DFT-LDA run on CrSBr (Pmmn), at 4 GPa finished: average volume per atom = 18.8 Å^3/atom